{"formula": "Na4CdP2", "sg": "I212121", "xc": "r²SCAN+rVV10", "density [g/cm³]": 2.99, "energy above competing phases [meV/atom]": 33, "cohesive energy [eV/atom]": 2.27}
{"formula": "TiMo7", "sg": "P4/mmm", "case": "spin-orbit: if heavy", "xc": "r2SCAN", "resistivity at 300 K of a square wire 8 nm wide in r2SCAN, with any correction for spin-orbit coupling [μΩ cm]": 16.6}
{"formula": "RuSi (ruthenium monosilicide)", "sg": "P-6m2", "case": "no spin", "xc": "r2SCAN", "volume [Å³/atom]": 14.1}
{"formula": "Sn3Au3Pt2Sc5Sb2", "sg": "Imm2", "xc": "HSE06", "computed least direct gap [eV]": 0.63, "density [g/cm³]": 9.09, "energy above competing phases [meV/atom]": 12}
{"formula": "Mg-Ag-Sn compound MgAg2Sn", "sg": "Fm-3m", "xc": "r²SCAN, from the Fermi surface", "mean plasma frequency [eV]": 5.63}
{"formula": "HfBiSbO4S", "sg": "P21/c", "xc": "HSE06", "computed least direct gap [eV]": 2.80}
{"formula": "Li2W4O8I3Br7", "sg": "P-1", "xc": "r2SCAN", "volume [Å³/atom]": 24.5}
{"formula": "YSbO4", "sg": "C2/c", "xc": "r2SCAN", "bulk modulus [GPa]": 152}
{"formula": "MgCu6Zn5", "sg": "P3m1", "xc": "r2SCAN", "shear modulus [GPa]": 38, "Young's modulus [GPa]": 101}
{"formula": "InGe3Te", "sg": "P3m1", "xc": "r²SCAN+rVV10", "volume [Å³/atom]": 27.7}
{"formula": "tetragonal silver indium sulfide", "case": "temperature: 600, bands: hse06, carriers: holes, doping: 19", "xc": "phonons at Γ and the response to a field (r²SCAN+rVV10)", "static permittivity, as AMSET was given it": 9.5, "polar phonon's effective energy [meV]": 35}
{"formula": "K4Dy3BiS8", "sg": "R-3m", "case": "(01-12) surface", "xc": "r2SCAN", "surface energy [J/m2]": 0.41}